First-principles data

Al3GaO6 (space group R-3), ordered R-3 structure with 12% unlike-atom pairs by PBE → enthalpy of formation -2.71 eV per atom
Bi2ScLaO6 (space group R3) by PBE → cell parameter a 6.039 angstrom, lattice constant c 15.16 angstrom, mass per unit volume 7.260 g/cm3, average nearest-neighbor distance 2.213 angstrom